When the (110) surface of MnTi₂Zr (space group P4/mmm) (6.4 Å film) is calculated with LDA, the density of states within about 0.2 eV of the Fermi level is 1.412 states/eV per atom.